Calculated properties

When the reaction Ru(EtCp)2 → RuC14H17* + H* (Ru(EtCp)2 = bis(ethylcyclopentadienyl)ruthenium) at a full inhibitor layer of aniline (bound by aniline → C6H6N* + H*; 1.4 per nm²), less one molecule per cell, on dehydrated surface of amorphous SiO2 bearing strained, exposed Si centers and 1.4 free OH groups per square nanometer (1.45 nm² cell) is calculated with HSE06-D3(BJ)//r2SCAN+rVV10 (remark: not checked against measurements; one patch of a glass that a learned potential made; the slab has a lower form), the ΔE_rxn (separated reactants → adsorbed products) is -2.28 eV.
We ran optB88-vdW//r2SCAN+rVV10 on the reaction O-H* + Hf(MeCp)2Me2 → O-Hf(MeCp)Me2* + MeCpH (Hf(MeCp)2Me2 = dimethylbis(methylcyclopentadienyl)hafnium) on O-terminated TiN(111) with 1 ML O on the sites of the next N layer and H on 1/3 of the O atoms (1.62 nm² cell) (remark: not checked against measurements) and found that its net reaction energy with reactants and products at infinite separation is -1.00 eV.
We ran transition-state theory on HSE06-D3(BJ)//r2SCAN+rVV10 on the reaction MoCl5 → MoCl4* + Cl* at a full inhibitor layer of 1,2-ethanedithiol (bound by ethanedithiol + OH* → C2H5S2* + H2O; 2.7 per nm²) on non-crystalline Al2O3 with 7.2 surface OH groups per square nanometer (1.11 nm² cell, gas at 10 Pa) (remark: not checked against measurements; from a constrained structure, not a true saddle; its electronic state is in doubt; one patch of a glass that a learned potential made; the slab has a lower form; with estimated vibrations) and found that its log10(k/s⁻¹) from the adsorbed state at 400 °C is 1.9.
We ran r2SCAN+rVV10 on the reaction O-H* + HfCp2Me2 → O-Hf(C5H5)Me2* + CpH (HfCp2Me2 = bis(cyclopentadienyl)dimethylhafnium) on wurtzite-type CoO(0001) surface with a bridging OH coverage of 5.7 nm⁻² (model of the native oxide of Co) (1.40 nm² cell) (remark: this method missed its lab check on barriers; a lower path may exist) and found that its activation energy Ea referenced to the adsorbed state is 0.98 eV and its ETS relative to the separated reactants is 0.13 eV.
When the reaction [C6H12BO2]* + Ru(tmm)(CO)3 → [C6H12BO2]Ru(tmm)(CO)2* + CO (Ru(tmm)(CO)3 = tricarbonyl(trimethylenemethane)ruthenium) at a full inhibitor layer of pinacolborane (bound by HBpin + H* → BC6H12O2* + H2; 1.7 per nm²), less one molecule per cell, on non-crystalline Si3N4 with 4.3 surface NH2 and 4.3 surface NH per square nanometer (1.16 nm² cell) is calculated with rev-vdW-DF2//r2SCAN+rVV10 (remark: not checked against measurements; its edge-sharing tetrahedra may be unusually reactive; one patch of a glass that a learned potential made; the slab has a lower form), the ETS relative to the separated reactants is 1.41 eV, the activation energy Ea referenced to the adsorbed state is 2.07 eV, the ΔE_rxn (separated reactants → adsorbed products) is 1.13 eV and the net reaction energy with reactants and products at infinite separation is 1.27 eV.
When the reaction [C6H6N]* + HfCp2Me2 → Me* + [C6H6N]Hf(C5H5)2Me (HfCp2Me2 = bis(cyclopentadienyl)dimethylhafnium) at a full inhibitor layer of aniline (bound by aniline → C6H6N* + ½ H2; 5.4 per nm²), less one molecule per cell, on Cu(111) (clean surface) (1.48 nm² cell) is calculated with optB88-vdW//r2SCAN+rVV10 (remark: not checked against measurements; a surface atom is drawn up, over an unknown barrier; an inhibitor lifts off the surface, over an unknown barrier; from a constrained structure, not a true saddle), the ETS relative to the separated reactants is 0.69 eV and the activation energy Ea referenced to the adsorbed state is 1.44 eV.
When the reaction SiH(NMe2)3 → Si(NMe2)3* + H* (SiH(NMe2)3 = tris(dimethylamino)silane) at a full inhibitor layer of aniline (bound by aniline → C6H6N* + ½ H2; 2.7 per nm²), less one molecule per cell, on W(110) (clean surface) (1.48 nm² cell) is calculated with r2SCAN+rVV10, the reacting Si-H distance at the transition state is 1.69 Å, the reacting Si-W distance at the transition state is 3.07 Å and the reacting H-W distance at the transition state is 1.88 Å.
We ran r2SCAN+rVV10 on the reaction O-H* + Hf(NMe2)4 → O-Hf(NMe2)3* + HNMe2 (Hf(NMe2)4 = tetrakis(dimethylamido)hafnium) at a full inhibitor layer of 1-hexyne (bound by BuCCH + OH* → C6H9* + H2O; 5.0 per nm²), less one molecule per cell, on non-crystalline HfO2 with 6.7 surface OH groups per square nanometer (1.19 nm² cell) (remark: a surface atom is drawn up, over an unknown barrier; an unconfirmed saddle; one patch of a glass that a learned potential made) and found that its reacting H-N distance at the transition state is 1.47 Å, its reacting Hf-O distance at the transition state is 2.20 Å, its reacting O-H distance at the transition state is 1.11 Å and its reacting Hf-N distance at the transition state is 2.25 Å.
We ran r2SCAN+rVV10 on the reaction [C6H6N]* + HfCp2Me2 → Me* + [C6H6N]Hf(C5H5)2Me* (HfCp2Me2 = bis(cyclopentadienyl)dimethylhafnium) at a full inhibitor layer of aniline (bound by aniline → C6H6N* + ½ H2; 1.9 per nm²), less one molecule per cell, on Ru(0001) (clean surface) (1.57 nm² cell) (remark: not checked against measurements; from a constrained structure, not a true saddle) and found that its ETS relative to the separated reactants is -0.80 eV and its activation energy Ea referenced to the adsorbed state is 0.82 eV.
We ran transition-state theory on optB88-vdW//r2SCAN+rVV10 on the reaction Ru(PhEt)(Et-chd·H)* + H2 → Ru(Et-chd·H)(H2)* + PhEt (with the co-reactant's H-H bond parted) on amorphous TiO2 (4.1 OH/nm²) after the reaction O-H* + Ru(PhEt)(Et-chd) → O-Ru(PhEt)(Et-chd·H)* (1.46 nm² cell, gas at 10 Pa) (remark: not checked against measurements; a lower path may exist; an approximate top, which may be no true saddle; one patch of a glass that a learned potential made; the precursor's own reaction is doubtful) and found that its activation energy of the reaction from the adsorbed state, from the local Arrhenius slope at 250 °C is 1.18 eV, its log10(k/s⁻¹) from the adsorbed state at 250 °C is 0.5 and its log10 of the reactive sticking probability at 250 °C is -11.7.
When the reaction MoCl5 → MoCl4* + Cl* at a full inhibitor layer of (dimethylamino)trimethylsilane (bound by SiMe3(NMe2) → SiC5H14N* + ½ H2; 1.9 per nm²), less one molecule per cell, on uncovered cubic TaN(100) in a distorted form (1.54 nm² cell, gas at 10 Pa) is calculated with transition-state theory on r2SCAN+rVV10 (remark: not checked against measurements; its electronic state is in doubt; the ideal slab's distortion is peculiar to this cell; the product can fall back, so it assumes a further step that takes 1 s; with estimated vibrations), the lg(r_net / s⁻¹) per site, competing pathways excluded, T = 250 °C is 1.4, the lg(r_net / s⁻¹) per site, competing pathways excluded, T = 400 °C is 1.1 and the lg(r_net / s⁻¹) per site, competing pathways excluded, T = 550 °C is 0.9.
When the reaction Si2H6 → SiH3* + SiH3* on H-capped germanium (100)-(2×1) surface, one H on each atom of the dimers (1.28 nm² cell) is calculated with r2SCAN+rVV10 (remark: not checked against measurements), the ΔE_rxn (separated reactants → adsorbed products, surface annealed) is 1.00 eV.